Simulation summary

According to DD-RSH-CAM, a neutral vacant S site (Va_S) (2-fold site) in triclinic Bi2S3 (bismuth sulphide) (P-1) (30 atoms per supercell) has a theoretical HOMO-LUMO gap of 0.635 eV. According to DFT (PBEsol), the (010) surface of monoclinic SrSO3 (strontium sulphite) (P2_1/m) (d_slab = 5.3 Å) has an EA of 1.58 eV. At the r2SCAN meta-GGA level, a neutral vacant S site (Va_S) (site 1 of 5) in trigonal Mg1 S5 Te1 Zn5 (P3m1) (48 atoms per supercell) shows a mean radial displacement of the defect's first coordination shell (positive outward) of -0.266 Å and a max. displacement of host atoms of 0.517 Å. At the r2SCANh level, monoclinic Al1 N8 Sc4 Y3 (P2) shows a theoretical widest band gap in the vicinity of the Fermi level of 1.150 eV and a theoretical HOMO-LUMO gap of 1.150 eV. At the HSE06 hybrid DFT level, the (010) surface of monoclinic La3 N1 P1 Sb1 (P2_1/m) (d_slab = 12.9 Å) shows a theoretical lowest direct bandgap of 0.836 eV. According to DFT (PBEsol), a (001) film of Sc1 Se2 (≈10-Å-thick layer) has a theoretical energy gap of 0.84 eV. At the HSE06 hybrid DFT level, CaPt3PdB (P6/mmm) shows a mean density of states in a window of roughly ±0.4 eV centred on E_F of 0.345 states/eV per atom, a VRH shear modulus G of 60.36 GPa, a Young's modulus E in the Hill approximation of 160.7 GPa, a C11 of 251.5 GPa, a C12 of 114.5 GPa and a C13 of 103.6 GPa. According to r2SCAN+D3(BJ), a neutral vacant Mg site (Va_Mg) in orthorhombic Ag1 Cs1 Mg1 S2 (Cmme) (30-atom simulation cell, with respect to the elemental phases) (remark: doubtful: it includes the strain energy of another functional's geometry) has a defect formation energy of 5.69 eV. According to HSE06 hybrid DFT, a Fe-for-Ir substitution (Fe_Ir) in orthorhombic Ca1 Ir1 Mg4 (Pmma) (substitution level 1/4) has a mean density of states in a window of roughly ±0.4 eV centred on E_F of 0.440 states/eV per atom, a degree of spin polarisation around E_F of -1.04 %, a net spin magnetic moment per cell of 2.66 μB and a maximum local spin moment of 3.075 μB. At the r2SCAN+rVV10 level, Heusler FeCo2Ge (Fm-3m) (remark: doubtful) shows a degree of spin polarisation around E_F of 18.41 %. At the HISS level, a neutral Sn vacancy (8-fold site) in In5Ga2Sn4 (C2/m) (33-atom cell) shows a mean density of states in a window of roughly ±0.4 eV centred on E_F of 0.399 states/eV per atom. At the DFT (PBEsol) level, a P-for-O substitution (P_O) (site 1 of 2) in rhombohedral Lu2 O6 Sc1 Y1 (R3) (substitution level 1/24) shows a net spin magnetic moment per cell of 1 μB and a maximum local spin moment of 0.387 μB.